Fe₉O₁₀ (P1̄, triclinic)
functional: r2SCAN+U+rVV10
elastic shear modulus: 70 GPa
E-modulus: 184 GPa

CuCdGaS₃ (I4̄2d, tetragonal)
functional: r2SCAN+rVV10
mass density: 4.63 g cm⁻³
energy above the convex hull of competing phases: 23 meV/atom
cohesive energy (E_coh): 3.67 eV atom⁻¹

V5P2N (Pbam)
functional: r²SCAN
mass density: 6.01 g cm⁻³
energy above the convex hull of competing phases: 24 meV/atom
cohesive energy (E_coh): 5.34 eV atom⁻¹
electronic density of states at the Fermi level N(EF): 0.49 per eV per atom

Ca(PF₆)₂ (P4̄m2, tetragonal)
functional: HSE06
calculated VBM–CBM gap: 10.34 eV